Computed values

Formula  Space group  Method  Volume [Å³/atom]
NaGaCr2O4  P3m1  r2SCAN+U  11.1